Simulation summary

Within r²SCAN+rVV10, Zn₂GaTe₄ in I-42m, tetragonal is found to have a distance between the nearest zinc and tellurium atoms of 2.62 Å and a distance between the nearest gallium and tellurium atoms of 2.63 Å.

Within r2SCAN meta-GGA, Ca₂Pt₄CuGa₃ in P-4m2, tetragonal is found to have a distance between the nearest platinum and gallium atoms of 2.45 Å, a distance between the nearest platinum and copper atoms of 2.54 Å and a distance between the nearest calcium and platinum atoms of 3.11 Å.